{"compound": "Pb3Ge2Sn", "space_group": "P3m1", "method": "DFT (r2SCAN)", "volume [Å³/atom]": 34}